Q: What does RPBE//rev-vdW-DF2 give for the reaction Ru(C6H6)(tmm)* → Ru(C6H6)* + tmm* on Ru(0001) precovered with 3.1 tmm per nm² (1.59 nm² cell, tmm: trimethylenemethane) (remark: the clean surface's value is doubtful; only an estimate, as no saddle converged; it binds differently on the clean surface)?
A: The change in apparent activation energy relative to the clean surface, both measured from the gas phase is 5.11 eV.